Simulation summary

freestanding ZrO2 membrane with (-101) faces and 8 cation layers, derived from the monoclinic P21/c polymorph, with 3 × (O replaced by NH) on each face per 35 Å² cell
functional: r2SCAN+rVV10
remark: not checked against measurements
average nearest-neighbour bond length in cation plane 1 counted inwards from the surface (mean of upper and lower faces): 2.143 Å
average nearest-neighbour bond length in cation plane 2 counted inwards from the surface (mean of upper and lower faces): 2.163 Å
average nearest-neighbour bond length in cation plane 3 counted inwards from the surface (mean of upper and lower faces): 2.160 Å
average nearest-neighbour bond length in cation plane 4 counted inwards from the surface (mean of upper and lower faces): 2.144 Å

a free-standing (110) film of 8 cation layers cut from polar orthorhombic (Pca21) Hf0.5Zr0.5O2, polar axis c, Hf and Zr in alternate planes, with 1 NH3 taken up on each face per 37 Å² cell
functional: r2SCAN+rVV10
remark: not checked against measurements
average nearest-neighbour bond length in cation plane 1 counted inwards from the surface (mean of upper and lower faces): 2.092 Å
average nearest-neighbour bond length in cation plane 2 counted inwards from the surface (mean of upper and lower faces): 2.133 Å
average nearest-neighbour bond length in cation plane 3 counted inwards from the surface (mean of upper and lower faces): 2.135 Å
average nearest-neighbour bond length in cation plane 4 counted inwards from the surface (mean of upper and lower faces): 2.138 Å

a free-standing (111) film of 5 cation layers cut from polar orthorhombic (Pca21) HfO2, polar axis c, with 1 H2O taken up on each face and 1 × (H⁺ taken off on the positive face and H⁺ added on the negative face) per 45 Å² cell
functional: r2SCAN+rVV10
remark: not checked against measurements
average bond length in cation layer 1 from the positive polar surface: 2.135 Å
average bond length in cation layer 2 from the positive polar surface: 2.131 Å
average bond length in cation layer 3 from the positive polar surface: 2.131 Å
average bond length in cation layer 4 from the positive polar surface: 2.130 Å
average bond length in cation layer 5 from the positive polar surface: 2.119 Å